Computed values

We ran transition-state theory on rev-vdW-DF2//r²SCAN+rVV10 on tetraisopropoxohafnium adsorbed on a full inhibitor layer of acetic acid (bound by AcOH + OH* → C2H3O2* + H2O; 3.4 per nm²), less one molecule per cell, on amorphous SiO2 with 4.1 OH per nm² (1.45 nm² cell) (remark: not checked against measurements; one patch of a glass that a learned potential made; the slab has a lower form; with estimated vibrations) and found that its Arrhenius activation energy of molecular desorption (250 °C) is 1.42 eV, its log10 of the rate constant of molecular desorption in s⁻¹ (150 °C) is 4.8, its log10 of the rate constant of molecular desorption in s⁻¹ (250 °C) is 8.0 and its log10 of the rate constant of molecular desorption in s⁻¹ (350 °C) is 10.2.